DFT results

- 4H-SiC (P63mc), P_C–Si_C complex, 4H, Q = +1, C–Si bonds of 1.88–1.90 Å (4 bonds) at one C site and 1.89 Å (4 bonds) at the other: DFT-r2SCAN (remark: such values missed their lab check; the frozen core may make Si's shifts 10 to 20% too large) initial-state Si 2p BE shift vs. pristine bulk (one atom, 1.5 Å from defect center) -0.12 eV, initial-state Si 2p BE shift vs. pristine bulk (one atom, 1.6 Å from defect center) -2.34 eV, initial-state Si 2p BE shift vs. the perfect crystal (avg. of 2 atoms, 2.6 Å from defect center) 0.47 eV, initial-state Si 2p BE shift vs. the perfect crystal (avg. of 2 atoms, 2.7 Å from defect center) -0.17 eV, initial-state Si 2p BE shift vs. the perfect crystal (avg. of 3 atoms, 3.3 Å from defect center) 0.48 eV, silicon 2p initial-state core-level shift (CLS) in binding energy with respect to the pristine crystal, for the one atom with the lower value among 2 inequivalent types 3.5 Å from the center of the defect -0.26 eV
- ZrSiO4 (I41/amd), P on Si's site next to interstitial H, charge -2: DFT-r2SCAN (remark: such values missed their lab check) initial-state Si 2p BE shift vs. the perfect crystal (avg. of 2 atoms, 3.0 Å from defect center) -0.45 eV, initial-state O 1s BE shift vs. pristine bulk (one atom, 3.1 Å from defect center) -0.83 eV, initial-state O 1s BE shift vs. pristine bulk (one atom, 3.2 Å from defect center) -0.46 eV, initial-state O 1s BE shift vs. pristine bulk (one atom, 3.3 Å from defect center) -0.67 eV, initial-state O 1s BE shift vs. pristine bulk (one atom, 3.4 Å from defect center) -0.72 eV, initial-state O 1s BE shift vs. pristine bulk (one atom, 4.7 Å from defect center) -0.93 eV
- diamond cubic Si (Fd-3m), Bi_Si–Te_Si complex, defect charge of +1: DFT-r2SCAN (remark: such values missed their lab check; one k-point can split like atoms by about 0.3 eV; the frozen core may make Si's shifts 10 to 20% too large) initial-state Si 2p BE shift vs. the perfect crystal (avg. of 3 atoms, 4.8 Å from defect center) 0.31 eV